DFT results

When a freestanding 0.73 nm (111) film of Mo [Im$\bar{3}$m, no. 229] (8 atomic layers thick, top surface covered by an ordered hydrogen overlayer at 5.8 atoms nm⁻²) is calculated with r2SCAN, the height of H above the film's highest atom is 0.95 Å and the shortest distance from adsorbed H to Mo is 1.85 Å.

We ran r2SCAN on a free-standing 0.78 nm thick (111) film of RuAl [Pm-3m] (9 atomic layers, both faces Al-terminated, with 6.5 H atoms/nm² adsorbed in an ordered layer on the top face) and found that its height of H above the film's highest atom is 0.89 Å, its shortest distance from adsorbed H to Ru is 1.68 Å and its shortest distance from adsorbed H to Al is 2.02 Å.